| formula | symmetry | system | functional | remark | result |
|---|---|---|---|---|---|
| YAg2Si2 | I4/mmm | - | SCAN+rVV10 | - | electronic density of states near the Fermi level (within about 0.2 eV) 0.192 states/eV per atom |
| L12 PdCu₃ | Pm3̄m | -1.5% axial strain in the [110] direction | PBEsol | doubtful: the k-mesh, or the interpolation on it, may be too coarse | electronic density of states near the Fermi level (within about 0.2 eV) 0.374 states/eV per atom; ⟨v_F⟩ 6.944 10⁵ m/s |
| ScNiCr₂O₆ | R3 | ε = -3.6% along [112̄0], all other strain components zero | r²SCAN | - | electronic density of states near the Fermi level (within about 0.2 eV) 0.414 states/eV per atom; spin polarisation in the vicinity of the Fermi level 99.99 %; largest single-site spin moment (m_max) 2.604 μ_B; strain-induced change in total energy 15.37 meV/atom; tension-positive uniaxial stress -13.65 GPa |
| CoPtNiSi₃ | Pmm2 | under biaxial strain of -0.5% in the (100) plane | LDA | - | electronic density of states near the Fermi level (within about 0.2 eV) 0.551 states/eV per atom |